Within LAK on r2SCAN geometries, an O atom (bonded to 2 In and 1 Ga; to 2 In, 1 Ga and 1 Zn without the defect; 3.18 Å from the defect) at an O vacancy holding two H (charge 0; as two H on metals; the missing O was bonded to 1 In and 3 Zn; nearest metals Zn at 1.9 Å, In at 2.0 Å, Zn at 2.1 Å, Zn at 2.9 Å and Zn at 3.1 Å) in a-InGaZnO$_4$ at a low density of 4.75 g/cm³ (remark: such values missed their lab check; a learned potential made the glass) is found to have a C_Q(¹⁷O) of 4.54 MHz.